Calculated properties

Compound  Symmetry  Theory  Extinction ratio of the wire-grid polarizer at 248 nm [dB]  Wire grid polariser transmission at 248 nm [%]
Sr2Ca2Bi2O  I4/mmm  Meep, on r2SCAN with the gap of HSE06  32.7  44